DFT results

compound & space group & case & experiment & functional & calculated E$_{gap}$ [eV] \\
\hline
C$_{10}$H$_{7}$F$_{2}$N$_{3}$O & P$\bar{1}$ & at 2 GPa & - & HSE06+D3 & 4.10 \\
C$_{4}$H$_{5}$BrN$_{2}$O & P$\bar{1}$ & -2% biaxial strain in the (001) plane & - & r2SCANh & 4.90 \\
bismuth triselenide (Bi$_{2}$Se$_{3}$) & P31c & +1% biaxial strain in the (10-10) plane & unstrained Bi2Se3 (tetradymite type, R-3m): band gap = 0.28 eV & hybrid DFT (HSE06) & 1.39 \\
NbCrN & P4/nmm & +1% uniaxial strain along [110] & - & hybrid DFT (HSE06) & 0.00 \\
β-SnSe & Cmcm & +1.5% biaxial strain in the (001) plane & unstrained SnSe (phase not stated): band gap = 0.9 eV (indirect, bulk) & hybrid DFT (HSE06) & 0.51 \\
CuV$_{2}$Si$_{2}$ (copper vanadium silicide) & P4/mbm & - & - & r2SCAN+rVV10 & 0.00 \\
Mg-La-Ni-In compound MgLa$_{2}$NiIn & P4/mmm & +1.5% shear strain between [110] and [001] & - & HSE12s & 0.00 \\
Zr$_{2}$B$_{3}$ (zirconium boride) & Cmcm & - & - & HISS & 0.00 \\
C$_{20}$H$_{12}$N$_{4}$S$_{4}$ & C2/c & - & - & DD-RSH-CAM & 2.53 \\
Co-Ag-In-Bi compound CoAgInBi & Pmn2$_{1}$ & -1.5% uniaxial strain along [100] & - & DFT (PBEsol) & 0.00 \\
Sr2SnGeP4 & I-4 & - & - & GLLB-SC & 1.75 \\
Ag$_{2}$KPCl$_{6}$ & R3 & +1% biaxial strain in the (0001) plane & - & r2SCAN50 & 6.84 \\
iridium pernitride (IrN$_{2}$) & P2$_{1}$/c & -0.5% uniaxial strain along [010] & - & hybrid DFT (HSE06) & 1.06 \\
Ca3Mg6Sb2PAs3 & P31m & - & - & evGW0@r2SCAN & 2.18 \\
GeBiTe$_{3}$ & P2$_{1}$/m & - & - & hybrid DFT (HSE06) & 0.00 \\
double perovskite strontium iron molybdate & I4/m & - & band gap = 0 eV (tetragonal double perovskite, metallic, no gap) & PBEsol+SOC & 0.00 \\
BaHgP (barium mercury phosphide) & P6$_{3}$/mmc & - & - & hybrid DFT (HSE06) & 0.00 \\
Ca$_{6}$MoWO$_{12}$ (calcium molybdenum tungsten oxide) & R$\bar{3}$ & +2% uniaxial strain along [11-20] & - & r2SCAN0 & 5.13 \\
Ge3O4 & Pbam & +1.12% shear strain between [100] and [010] & - & DFT (PBEsol) & 1.53 \\
Mg$_{2}$ZnO$_{3}$ (magnesium zinc oxide) & I4/mmm & +1% biaxial strain in the (100) plane & - & HSE06@PBE & 4.18 \\
Ag-Cu-Bi compound AgCuBi & I4/mmm & -1.2% uniaxial strain along [100] & - & hybrid DFT (HSE06) & 0.00 \\
MgCdHg2Se4 & P3m1 & -3% biaxial strain in the (0001) plane & - & DFT (LDA) & 0.00 \\
antifluorite Rb2O & Fm-3m & at 2 GPa & - & evGW@r2SCAN & 3.75 \\
Hf$_{5}$Ge$_{3}$ (hafnium germanide) & P6$_{3}$/mcm & - & band gap = 0 eV (metallic, no gap) & MVS & 0.00 \\